{"compound": "an O vacancy with added S near the interface of amorphous Al2O3 on amorphous InGaZnO4", "system": "2.4 Å into the amorphous InGaZnO4 from interface 1", "method": "r²SCAN", "remark": "one site in one model; the glass itself may hold the carrier; includes a wider rearrangement of the stack; the same calculation in HSE06 missed its lab check", "+2/0 CTL referenced to the VBM of amorphous InGaZnO4 [eV]": 0.88}